{"compound": "AlAs (F-43m) with Zn on 6.25% of the Al sites (1.4×10²¹ cm⁻³)", "system": "periodic array of neutral dopants, at the undoped r2SCAN lattice, no spin-orbit coupling", "method": "LAK on r²SCAN geometries", "remark": "the same calculation in HSE06 missed its lab check", "hole conductivity effective mass [m_0]": 0.589, "bare plasma frequency ωp [eV]": 1.79}